Calculated properties

Calculations on triclinic RbAg2IrCl8 [#2] with r2SCAN+rVV10 yield an Ag spin moment magnitude (with SOC) of 0.16 μ_B, an Ir spin moment magnitude (with SOC) of 0.07 μ_B and a net spin moment μS from a spin-orbit calculation of 0.77 μB per formula unit.